breithauptite (NiSb) (P6_3/mmc, no. 194), (21-30) surface plane; RPBE; H adsorption energy (RPBE): -0.22 eV; RPBE adsorption energy of CH3: 1.04 eV; ΔE(*H) − ΔE(*CH3) (GGA-RPBE): -1.26 eV
Ga2SnO4Cl2 (C2/m); HSE06; theoretical bandgap: 4.5 eV
delafossite AlAuO2 (R-3m, no. 166); r²SCAN; mass per unit volume: 9.55 g cm⁻³; energy relative to competing phases: 14 meV per atom; cohesive energy Ec: 5.26 eV per atom
orthorhombic SnCa2Ba2SbF (Cmcm, no. 63); r²SCAN; theoretical bandgap: 0.1 eV
Cs3Sb2I9 (P-3m1); HSE06; theoretical direct gap Eg^dir: 1.87 eV
In2O3: In2O3 with 4 F added and 1 O removed, in charge state −1, structure 29b94b; r²SCAN; net change in energy since the start: -0.21 eV
tetragonal magnesium cobalt germanide MgCoGe (P4/nmm, no. 129); r²SCAN; atomic volume: 15 Å^3/atom
orthorhombic Y2ScPt intermetallic (Pnma, no. 62); a learned potential, on a structure that the potential relaxed and DFT didn't; MLIP-relaxed volume (no DFT relaxation): 25.16 Å^3/atom; MLFF formation energy E_form of the MLFF-optimised structure without DFT re-optimisation: -0.694 eV per atom; energy relative to competing phases from a machine-learning potential, on a geometry optimized with the potential but not with DFT: 57 meV per atom
orthorhombic BaCaSn intermetallic (Pnma, no. 62); r²SCAN; net spin moment: 0.0 μ_B/atom
KAlMo2O8 (P-3m1); r²SCAN; ion-clamped dielectric constant (r²SCAN): 2.95
tetragonal BeO2H2 (P4_2/nmc, no. 137); r²SCAN+rVV10; net spin moment: 0.0 μ_B/atom
tetragonal lanthanum scandium germanide LaScGe (I4/mmm, no. 139); r²SCAN+rVV10; atomic volume: 26 Å^3/atom